{"formula": "KAgO", "sg": "Cmme", "experiment": "KAgO (tetragonal, I-4): density = 4.04 g/cm³ (X-ray density)", "xc": "DFT-r2SCAN", "density [g/cm³]": 4.52, "energy above competing phases [meV/atom]": 63, "cohesive energy [eV/atom]": 3.01}
{"formula": "TaOF3", "sg": "Cmcm", "xc": "r2SCAN+rVV10", "density [g/cm³]": 6.59, "energy above competing phases [meV/atom]": -46, "cohesive energy [eV/atom]": 6.17}
{"formula": "Cs3Ge2Br9", "sg": "P3m1", "xc": "r2SCAN+rVV10", "density [g/cm³]": 4.48, "energy above competing phases [meV/atom]": -8, "cohesive energy [eV/atom]": 2.99}
{"formula": "cesium bismuth bromide Cs3BiBr6", "sg": "No. 15", "xc": "r2SCAN+rVV10", "density [g/cm³]": 4.51, "energy above competing phases [meV/atom]": 8, "cohesive energy [eV/atom]": 3.00}
{"formula": "intermetallic ZrCoAl5", "sg": "No. 123", "xc": "DFT-PBEsol", "density [g/cm³]": 4.28, "states at Fermi level [per eV per atom]": 0.32}
{"formula": "bismuth scandium oxide BiScO4", "sg": "No. 15", "xc": "DFT-r2SCAN", "density [g/cm³]": 7.35, "energy above competing phases [meV/atom]": 69, "cohesive energy [eV/atom]": 5.04}
{"formula": "CdSn9Sb2O24", "sg": "No. 3", "xc": "DFT-r2SCAN", "density [g/cm³]": 6.99, "energy above competing phases [meV/atom]": 29, "cohesive energy [eV/atom]": 4.64}
{"formula": "La2MgZrO6", "sg": "P21/c", "xc": "DFT-PBEsol", "density [g/cm³]": 6.21}
{"formula": "Na3Ir(NO2)6", "sg": "No. 166", "xc": "DFT-r2SCAN", "density [g/cm³]": 3.33, "energy above competing phases [meV/atom]": 72, "cohesive energy [eV/atom]": 4.08}
{"formula": "AcBiO2Se", "sg": "No. 8", "xc": "DFT-r2SCAN", "density [g/cm³]": 8.58, "energy above competing phases [meV/atom]": 13, "cohesive energy [eV/atom]": 5.01}
{"formula": "bismuth zinc telluride Bi2ZnTe4", "sg": "No. 5", "xc": "r2SCAN+D4", "density [g/cm³]": 6.97, "energy above competing phases [meV/atom]": 171}
{"formula": "LaCuOS", "sg": "No. 129", "experiment": "density = 6.14 g/cm³ (measured density)", "xc": "r2SCAN+rVV10", "density [g/cm³]": 6.25, "energy above competing phases [meV/atom]": -29, "cohesive energy [eV/atom]": 5.87}